{"compound": "(102) tetragonal BeZn₃Se₄ surface", "space_group": "I4̄2m, No. 121", "method": "r²SCAN+rVV10", "surface energy σ [J/m^2]": 0.58}
{"compound": "(101̄) monoclinic MnBi₈Lu₇O₃₂ surface", "space_group": "C2, No. 5", "method": "r2SCAN", "surface energy σ [J/m^2]": 0.99}
{"compound": "SnV₂C MAX phase", "method": "r2SCAN", "remark": "the magnetic order is undecided", "largest atom-resolved magnetic moment [μB]": 0.31, "saturation magnetization [T]": 0.00, "magnitude of the spin polarisation P at the Fermi energy [%]": 0.00, "ferromagnetic stabilization energy relative to the lowest competing magnetic order [meV per magnetic atom]": -1}
{"compound": "Li4P2O7", "space_group": "P-1", "method": "r2SCAN", "density [g/cm3]": 2.37, "decomposition energy ΔEd (compound minus competing phases) [meV atom⁻¹]": -4, "E_coh [eV per atom]": 5.08}
{"compound": "(111̄) monoclinic Sn₂CuSb₃ surface", "space_group": "Cc, No. 9", "method": "the study of adsorption in HSE06+D4 (starting from r²SCAN's structures)", "remark": "on one of two sides that nearly tie; at this coverage", "HSE06+D4 adsorption energy of nitrogen [eV]": 1.56}
{"compound": "clinopyroxene ZnCaGe₂O₆", "space_group": "C2/c, No. 15", "method": "DD-r²SCANH with spin-orbit coupling", "calculated band gap [eV]": 6.01}
{"compound": "hexagonal In₉Pd₂Cs", "space_group": "P6/mmm, No. 191", "method": "r²SCAN+rVV10", "shear modulus of elasticity [GPa]": 20, "Young's modulus [GPa]": 52}
{"compound": "triclinic PtBi₂₄As₇S₄₈", "space_group": "P1, No. 1", "method": "r²SCAN+rVV10", "shear modulus of elasticity [GPa]": 12, "Young's modulus [GPa]": 31}
{"compound": "tetragonal Tl₄KSe₂I", "space_group": "I4/mcm, No. 140", "method": "r²SCAN+rVV10", "K0 [GPa]": 24}
{"compound": "tetragonal Sc₃Ge₆N₁₁", "space_group": "P4bm, No. 100", "method": "r²SCAN+rVV10", "magnetization M [μB/atom]": 0.00}
{"compound": "tetragonal Sc₇Mg₄₈LaLi₈O₆₄", "space_group": "I4/mmm, No. 139", "method": "r2SCAN", "volume per atom [Å³/atom]": 9.5}
{"compound": "hexagonal CuBa₂Li", "space_group": "P6₃/mmc, No. 194", "method": "vdW-DF-cx", "volume per atom [Å³/atom]": 36.7}